formula; space group; functional; E_form [eV atom⁻¹]
ordered SnAs0.8P0.2; I4/mmm, #139; PET-MAD-S 1.6 (machine-learned potential); -0.02